Calculated properties

Compound, Symmetry, Case, Functional, Remark, Result
orthorhombic molybdenum nitride MoN, Pnma, "zinc diffusing by the vacancy mechanism, on the Mo site, paired with a V_Mo, axes b < c < a", optB86b-vdW on r²SCAN geometries, "not checked against measurements; the perfect host can distort, which makes this less sure; a structure wasn't relaxed in its final electronic state", impurity–vacancy binding energy (positive if attractive) 0.30 eV
water attack that cleaves the Ti–N bond of the oxidized titanium nitride surface model TiF3-NH2 in an aqueous medium, -, hydrolytic cleavage in neat water with 3 additional explicit waters, ωB97M-V/C-PCM//B3LYP-D4, "this method missed its lab check; the change with temperature is unreliable; the metal has fewer neighbors than in many solids, so may react far more easily than its film; the metal may hold too few waters; ωB97M-V's barriers on metals are below measured ones", log10 of the per-bond transition state theory rate in s⁻¹ at 80 °C in pure H2O 5.5; log10 of the per-bond transition state theory rate in s⁻¹ at 160 °C in pure H2O 6.8
amorphous phase of Nb2O5, -, "reaction Nb-O + CH3OH → Nb-OCH3 + H-O of one molecule with one Nb-O bond, scissile bond of 1.8 Å chosen to give a low-energy product, attacked Nb center 5-fold coordinated by O, departing O 2-fold by Nb with a bond angle of 142°", transition-state theory on r²SCAN+rVV10, not checked against measurements; a learned potential made the glass; other bonds change too; the attacked bond doesn't fully break; no tunnelling or back reaction, "log10 of the pre-exponential factor in s⁻¹ at 25 °C, including the zero-point contribution 14.5; log10 of the pre-exponential factor in s⁻¹ at 400 °C, including the zero-point contribution 13.8; log10 of the pre-exponential factor in s⁻¹ at 900 °C, including the zero-point contribution 13.6"
gaseous CrO2HEt, -, name: ethylhydridodioxochromium, G0W0@ωB97X-D3(BJ)//ωB97X-D3(BJ), not checked against measurements, "electron binding energy of occupied level 1, numbered downward from the highest with degenerate levels taken together 10.6 eV; electron binding energy of occupied level 2, numbered downward from the highest with degenerate levels taken together 11.2 eV; electron binding energy of occupied level 3, numbered downward from the highest with degenerate levels taken together 11.5 eV; electron binding energy of occupied level 4, numbered downward from the highest with degenerate levels taken together 12.3 eV; electron binding energy of occupied level 5, numbered downward from the highest with degenerate levels taken together 12.7 eV; electron binding energy of occupied level 6, numbered downward from the highest with degenerate levels taken together 13.0 eV"
otherwise H-covered Ge(110), -, "band of the antisymmetric B-H stretch of BH2 bonded to two Ge (one mode per cell) at the reacting site after the step B2H6(g) → BH3* + BH3(g) (at two bonded surface atoms (bare Ge and bare Ge)), 1.4 nm² cell", PBEsol, the product may have lower forms, mean internuclear distance r of the bonds taking part in the stretch 1.206 Å
cubic molybdenum silicide Mo3Si, Pm-3n, beryllium incorporated on the silicon sublattice, optB86b-vdW on r²SCAN geometries, not checked against measurements, "Be impurity formation energy, referenced to bulk Be and bulk Si 0.88 eV"
bare Pd(111), -, "C atom (bonded to 3 H and O) of intact adsorbed MeOH, coverage 0.95 per nm²", r²SCAN ΔSCF on r²SCAN+rVV10 geometries, not checked against measurements, "core-level C 1s binding-energy shift (relative to C bonded to 3 H and O in gaseous MeOH, after adding the adsorbate-free surface's work function) -1.31 eV; initial-state part of the C 1s shift (relative to C bonded to 3 H and O in gaseous MeOH, after adding the adsorbate-free surface's work function) 1.24 eV; final-state (screening) part of the C 1s shift (relative to C bonded to 3 H and O in gaseous MeOH, after adding the adsorbate-free surface's work function) -2.55 eV"
In-Ga-O in the amorphous phase (In:Ga at. ratio 1:5), -, "In atom (bonded to 6 O; 3.18 Å from the defect) at interstitial H (charge -1; as H on metal; nearest metals Ga at 1.6 Å, Ga at 2.3 Å, Ga at 2.4 Å, Ga at 2.9 Å and In at 3.2 Å)", r²SCAN, "such values missed their lab check, which had only other elements; a learned potential made the glass; usually not the lowest form at this charge", ¹¹⁵In quadrupolar coupling constant C_Q 226 MHz; electric-field-gradient (EFG) asymmetry η 0.38
monoclinic HfO2, P21/c, "selenium incorporated on the oxygen sublattice, charge -1, spin 1/2, on the O site with 3 Hf at a mean 2.08 Å, about C1 symmetry, nucleus: Se with 4 Hf at 2.45 to 2.96 Å and 3 O at 2.66 to 2.78 Å, part of the defect, 2.47 Å from the atom with the most spin", HSE06, the isotropic part lacks core polarization; in a test radical the isotropic part was over 25% off the all-electron value, smallest-magnitude principal value of the ⁷⁷Se hyperfine tensor -19.7 MHz; intermediate-magnitude principal value of the ⁷⁷Se hyperfine tensor -21.1 MHz; largest-magnitude principal value of the ⁷⁷Se hyperfine tensor -25.6 MHz
cubic gallium antimonide GaSb, F-43m, "Ga primary knock-on atom (PKA), PKA bonded to 4 Sb, 144-atom supercell, 0 K, recoil along [-1 1 0.2], 43° from the direction to a bonded neighbor, impact parameter 0.6 Å relative to the Ga atom 4.3 Å ahead", PBEsol molecular dynamics, not checked against measurements, Ed (any lasting lattice damage) 6.61 eV
HfF4(100) with one added HfF4 unit, -, "reaction HfI2* + 2 F* → HfF2I2(g) at the added Hf atom (originally bonded to 6 F), cell area 1.52 nm²", r²SCAN+rVV10, not checked against measurements, energy cost of releasing the etch product from the surface into the gas phase 1.97 eV
gaseous GaEt, -, name: ethylgallium, binary-encounter-Bethe (BEB) theory on G0W0 levels//ωB97X-D3(BJ), this method missed its lab check, maximum total ionisation cross section by electron impact 10.0 Å²
"HCOOH(a) → HCOO(a) + H(a) on Ru(0001) precovered with 1.3 2,4-dimethylpentadienyl/nm²", -, "1.59 nm² cell, dmpd: 2,4-dimethylpentadienyl", optB88-vdW//rev-vdW-DF2, the same calculation in rev-vdW-DF2 missed its lab check on clean surfaces' barriers; any barrier to entering the layer is left out, transition-state energy relative to the gas-phase reactant -0.70 eV
"In-Ga-Zn oxide (amorphous, 1:4:1 metal atomic ratio)", -, "In atom (bonded to 4 O; to 5 O without the defect; 3.67 Å from the defect) at an O vacancy holding one H (charge -1; as H on metal; the missing O was bonded to 1 In and 2 Ga; nearest metals In at 1.8 Å, Ga at 1.8 Å, Ga at 2.4 Å, Ga at 3.2 Å and Ga at 3.3 Å)", r²SCAN, "not checked against measurements; a learned potential made the glass; metals trap two of the electrons, and in HSE06 such forms are almost never as stable as charge +1; without the cell's charged background, about 0.2 eV higher per unit of positive charge; with the core hole its sign may differ", initial-state ΔBE(In 1s) vs. the In mean in the defect-free film 0.42 eV; defect-induced initial-state shift in the In 1s binding energy of the same atom -0.01 eV
"Si-doped AlN (P63mc, 6.25% of Al sites substituted, 3.0×10²¹ cm⁻³)", -, "ordered neutral dopants, r2SCAN lattice parameters of the pristine host, site symmetry 3m, spin-orbit coupling neglected", r²SCAN, not checked against measurements, calculated bandgap of the undoped material 4.882 eV
pristine Rh(111) slab, -, "band of the symmetric Rh-F stretch of F bonded to three Rh (one mode per cell) at the reacting site before the step F* + H* → HF (earlier: HF dissociates at a bond to H), simulation cell of 1.0 nm²", rev-vdW-DF2, such values missed their lab check in r2SCAN+rVV10, harmonic frequency ω 348 1/cm
"thermal ALD of TiSi2 on Si/Ti-terminated C54-TiSi2(131) (axes a < b < c) from Ti(CH3)2Cp2, then SiH2I2", -, "doses: 10 Pa for 2 s then 100 Pa for 10 s, with 5 s purges", a mean-field microkinetic model on optB88-vdW//rev-vdW-DF2 (worse than guessing on published processes), "this model missed its lab check; the model has no sink for the precursor's carbon, so any that stays limits growth; saturation is unsure, as dense layers rebuild the surface; no growth of TiSi2, with solid SiC favoured; that may be false, as this functional puts deposition too far uphill", net Si GPC at 100 °C 0.00 atoms/nm²; net Ti GPC at 100 °C 0.00 atoms/nm²; net Si GPC at 300 °C 0.00 atoms/nm²; net Ti GPC at 300 °C 0.00 atoms/nm²; net Si GPC at 400 °C 0.00 atoms/nm²; net Ti GPC at 400 °C 0.00 atoms/nm²
"reaction of surface-bound HfBr2 with one hydrogen adatom to yield HfBr and HBr, both adsorbed, on the Si-terminated (210) face of HfSi (b axis shortest, a axis longest)", -, -, harmonic transition-state theory on optB88-vdW//rev-vdW-DF2, the same calculation in rev-vdW-DF2 missed its lab check on barriers; the saddle is mainly another motion than the bond's breaking, "log10 of the forward rate coefficient in s⁻¹ per surface site at 200 °C, for unit coverages of the reactants -14.7; log10 of the forward rate coefficient in s⁻¹ per surface site at 300 °C, for unit coverages of the reactants -9.6; log10 of the forward rate coefficient in s⁻¹ per surface site at 400 °C, for unit coverages of the reactants -6.1; log10 of the reverse reaction rate per site in s⁻¹ at unit coverages and 300 °C 11.8"
nitrided SiO2 on the polar faces of 4H-SiC, -, "interstitial H (charge -1; 2.5 Å into the 4H-SiC from the interface at the Si face (0001) of 4H-SiC; nearest its centre are H at 0.0 Å, Si at 1.7 Å and Si at 1.8 Å) in a stack", PBEsol on HSE06 geometries, atoms' shifts narrowly missed their lab check; one small model of the interface, "defect-induced Si 2p XPS binding energy shift in the initial-state approximation, averaged over 2 atoms located 3.5 Å from the center of the defect -0.42 eV; defect-induced initial-state C 1s CLS of a single atom at 3.6 Å from the centre of the defect -0.36 eV; defect-induced Si 2p XPS binding energy shift in the initial-state approximation, averaged over 3 atoms located 3.6 Å from the center of the defect -0.42 eV"
bare Cu(111), -, "C atom (bonded to 3 H and C; one of 2 alike) of intact adsorbed Et2S, coverage 1.14 per nm²", r²SCAN ΔSCF on r²SCAN+rVV10 geometries, not checked against measurements, "initial-state part of the C 1s shift (relative to C bonded to 3 H and C in gaseous Et2S, after adding the adsorbate-free surface's work function) 1.48 eV"
theta-Al2O3, C2/m, "pair made of hafnium incorporated on the aluminum sublattice and hafnium incorporated on the aluminum sublattice, charge +1, spin 1/2, on the Al site with 6 O at a mean 1.93 Å and the Al site with 6 O at a mean 1.93 Å, about Cs symmetry, nucleus: Al with 4 O at 1.74 to 1.75 Å, 3.31 Å from the atom with the most spin", r²SCAN on HSE06 geometries, the isotropic part lacks core polarization, isotropic hyperfine parameter a for ²⁷Al 10.8 MHz; axial part b of the aluminum-27 hyperfine interaction (A∥ = A_iso + 2b) 0.87 MHz
gaseous BMe(PH3), -, name: methyl(phosphine)boron, G0W0@ωB97X-D3(BJ)//ωB97X-D3(BJ), not checked against measurements; a ground state's spin is unsure, "electron binding energy of occupied level 13, numbered downward from the highest with degenerate levels taken together 22.3 eV"
A-type La2O3, -, lithium incorporated on the lanthanum sublattice, r²SCAN with HSE06 band edges, a further charge may be stable, highest stable charge q 0.00 e; minimum stable charge state -2 e
amorphous In-Ga-Zn oxide (In:Ga:Zn = 4:1:1), -, "O atom (bonded to 3 In and 1 Ga at 1.94 to 2.30 Å), defect-free, quenched sample 6", HSE06 on r²SCAN geometries, such values missed their lab check; a learned potential made the glass, ¹⁷O C_Q -2.46 MHz
SiGe (space group F-43m) doped with 3.7×10²⁰ cm⁻³ Pb occupying 1.56% of the Ge sublattice, -, "ordered alloy, neutral dopants in a periodic supercell, undoped r2SCAN lattice parameters, without SOC", HSE06 on r²SCAN geometries, not checked against measurements, undoped-host L-valley offset EL − Ec 0.427 eV; dopant-induced change in the L-valley offset from the conduction band edge -0.004 eV
"acetylacetone (enol) adsorbed on bare tetragonal SrTiO3(001), SrO-ended", -, molecularly adsorbed at 0.83 per nm², HSE06-D3//r²SCAN+rVV10, "the real surface's reconstruction is left out; at best metastable, as a reacted form is lower in r2SCAN+rVV10; a bond of the surface opens", Ead (negative values indicate attraction to the surface) -2.16 eV
SiH(CH3)3* dissociation to SiH(CH3)2* + CH3* on Ir(111) with 3.1 acac/nm² preadsorbed, -, "1.61 nm² cell, acac: acetylacetonate", r²SCAN+rVV10//rev-vdW-DF2, "the same calculation in rev-vdW-DF2 missed its lab check on clean surfaces' barriers; the layer has a lower arrangement that the search missed; the layer rearranges into a lower form than its reference; the search may have missed a lower arrangement of the layer; the barrier may be too low, as DFT didn't follow the whole path", transition-state energy relative to the adsorbed reactant 2.62 eV; transition-state energy relative to the gas-phase reactant 2.22 eV
pristine tungsten (110) substrate, -, "C atom (bonded to H, 2 C and Co; one of 5 alike) of intact adsorbed CoCp(CO)2, θ = 0.88 nm⁻²", PBEsol ΔSCF on r²SCAN+rVV10 geometries, "not checked against measurements; at best metastable, as a reacted form is lower", "core-level C 1s binding-energy shift (relative to C bonded to H, 2 C and Co in gaseous CoCp(CO)2, after adding the adsorbate-free surface's work function) -1.50 eV"
zinc oxide ZnO, -, "pair made of lithium in an interstitial position and silver incorporated on the zinc sublattice, charge +1, spin 1/2, about Cs symmetry, nucleus: O with 4 Zn at 1.94 to 1.98 Å, 4.55 Å from the atom with the most spin", PBEsol on HSE06 geometries, -, isotropic hyperfine parameter a for ¹⁷O -1.31 MHz; A_dip(¹⁷O) (A∥ = A_iso + 2A_dip) -2.91 MHz; nuclear quadrupole coupling constant of ¹⁷O 0.26 MHz; Voronoi spin population of the atom 0.017 electrons
aqueous Si-Si bond oxidation reaction Si(OH)3-SiH(SiH3)2 + H2O2 (cluster model of silicon), -, "1 M etchant, +3 explicit H2O, multi-step oxidation", LC-ωPBE-D3(BJ)/SMD//B3LYP-D4, "this method missed its lab check; in ωB97M-V/SMD it lies below a neighboring minimum, so is no barrier from that side", Gibbs free energy difference ΔG at 25 °C of transition state 1 (Si-O formation accompanied by H transfer) with respect to the sum of the isolated reactants 75.6 kJ mol⁻¹
polar Pca2₁ HfO2 with cation-site fractions of 3.12% Al and 3.12% P, -, "zero pressure, one Hf30AlPO64 SQS", LDA, not checked against measurements; a more distorted form of the stress-free polar phase is lower, direction-averaged optical permittivity 5.05
cubic diamond (C), -, "pair made of a carbon self-interstitial and a tin substitutional, charge -2, atom: C with 3 C at 1.32 to 1.38 Å and 1 Sn at 2.46 Å, part of the defect", PBEsol ΔSCF on r²SCAN geometries, such values missed their lab check; one k-point can split like atoms by about 0.3 eV, C 1s core-level shift relative to the perfect crystal -7.01 eV